formula, symmetry, case, method, remark, result
α-Al2O3, R-3c, "La on Al's site, neutral, La relaxed off the site, averaged over directions", r²SCAN + T-matrix and Boltzmann transport, this method missed its lab check; may not be converged in the phonon mesh, defect concentration for a 10% reduction in lattice thermal conductivity at 300 K 1.5e+19 per cm³; defect concentration for a 50% reduction in lattice thermal conductivity at 300 K 2.6e+20 per cm³
zinc-blende Ge0.5Si0.5, -, "substitutional vanadium impurity at the Ge site, ordered model, charge -1, 2 unpaired electrons, no free-carrier scattering", HSE06 (partly with r²SCAN force constants) + T-matrix and Boltzmann transport, "the same calculation in r2SCAN missed its lab check on dopants that give free carriers; leaves out scattering by the defect's spin or reorientation; from a small supercell, whose images affect the defect strongly; the real, disordered material conducts heat much less well", defect concentration for a 10% reduction in lattice thermal conductivity at 300 K 4.3e+18 per cm³; defect concentration for a 50% reduction in lattice thermal conductivity at 300 K 6.1e+19 per cm³
4H-carborundum, -, "Se_C defect, 4H polytype, hexagonal (h) C site, charge +2, no free-carrier scattering, averaged over directions", r²SCAN + T-matrix and Boltzmann transport, this method missed its lab check on dopants that give free carriers; the defect's scattering is probably a little low, defect concentration for a 10% reduction in lattice thermal conductivity at 300 K 2.5e+18 per cm³; defect concentration for a 50% reduction in lattice thermal conductivity at 300 K 5.7e+19 per cm³
zinc-blende indium monoarsenide, F-43m, "Ti_In defect, charge +1, no free-carrier scattering", r²SCAN + T-matrix and Boltzmann transport, this method missed its lab check on dopants that give free carriers; the defect's scattering is probably a little low; the host's gap nearly or wholly closes in this functional, defect concentration for a 10% reduction in lattice thermal conductivity at 300 K 1.7e+19 per cm³; defect concentration for a 50% reduction in lattice thermal conductivity at 300 K 2.5e+20 per cm³
rutile GeO2, P42/mnm, "Sb on Ge's site, charge +1, no free-carrier scattering, averaged over directions", HSE06 (partly with r²SCAN force constants) + T-matrix and Boltzmann transport, the same calculation in r2SCAN missed its lab check on dopants that give free carriers; the defect's scattering is probably a little low, defect concentration for a 10% reduction in lattice thermal conductivity at 300 K 1.2e+20 per cm³
boron nitride, F-43m, "Ni_i defect, neutral", HSE06 (partly with r²SCAN force constants) + T-matrix and Boltzmann transport, the same calculation in r2SCAN missed its lab check, defect concentration for a 10% reduction in lattice thermal conductivity at 300 K 1.8e+18 per cm³; defect concentration for a 50% reduction in lattice thermal conductivity at 300 K 2.7e+19 per cm³
zinc-blende gallium monoarsenide, F-43m, "Be_Ga defect, charge -1, no free-carrier scattering", r²SCAN + T-matrix and Boltzmann transport, this method missed its lab check on dopants that give free carriers; the defect's scattering is probably a little low, defect concentration for a 10% reduction in lattice thermal conductivity at 300 K 3.2e+19 per cm³; defect concentration for a 50% reduction in lattice thermal conductivity at 300 K 5.6e+20 per cm³
zinc-blende aluminium arsenide, -, "Be_Al defect, charge -1, no free-carrier scattering", r²SCAN + T-matrix and Boltzmann transport, this method missed its lab check on dopants that give free carriers; the defect's scattering is probably a little low, defect concentration for a 10% reduction in lattice thermal conductivity at 300 K 3e+19 per cm³; defect concentration for a 50% reduction in lattice thermal conductivity at 300 K 5.1e+20 per cm³